Formula & Symmetry & Method & Bulk modulus K [GPa] \\
\hline
tetragonal SrMg$_{4}$Ag$_{5}$ & P4/mmm & GGA-PBEsol & 59 \\
tetragonal Pd$_{6}$Si & P4/mmm & GGA-PBEsol & 193 \\
monoclinic CsTaN$_{2}$O$_{8}$ & C2/m & SevenNet-l3i5+D3(BJ) (machine-learned potential) & 50 \\
Cr1 O8 Si1 Y2 & I$\bar{4}$, #82 & MACE-MPA-0 (machine-learned potential) & 143 \\